Calculated properties

oxygen interstitial close to the amorphous SiO2/amorphous InGaZnO4 interface, 1.8 Å into the amorphous SiO2 from interface 1, bonded to 2 Si at charge +2, bonded to 2 Si at charge -2 / HSE06 (remark: one site in one model; a metastable level; this method missed its lab check) / transition level above valence band of amorphous SiO2 (-1/-2): 2.69 eV / transition level below conduction band of amorphous SiO2 (-1/-2): 4.78 eV
near-interfacial C_i defect in the SiO2-on-4H-SiC(11-20) structure, 6.3 Å into the 4H-SiC from interface 2, bonded to 1 C + 2 Si at charge +2, bonded to 1 C + 3 Si at charge -2 / HSE06 (remark: one site in one model; this method missed its lab check) / transition level above valence band of amorphous SiO2 (+1/0): 3.73 eV / transition level below conduction band of amorphous SiO2 (+1/0): 3.74 eV / transition level above valence band of 4H-SiC (0/-1): 2.34 eV / transition level below conduction band of 4H-SiC (0/-1): 0.79 eV / transition level above valence band of amorphous SiO2 (0/-1): 4.48 eV / transition level below conduction band of amorphous SiO2 (0/-1): 3.00 eV